Calculated properties

DFT-r2SCAN run on oxygen vacancy near the HfO2/GaAs(110) interface, located 4.2 Å into the amorphous HfO2 film from interface 1, the upper (110) GaAs surface, bonded to 4 Hf atoms (remark: one site in one model; shallow levels aren't counted; the defect moves or rebonds away from this site; a lower structure may be missing) finished: equilibrium defect charge state across the full band gap of GaAs = 2 e